formula  symmetry  case  theory  zero-doping thermoelectric power at 300 K common to the two scattering models [μV/K]
Zr2BrCl  R3m  temperature: 300  r²SCAN  0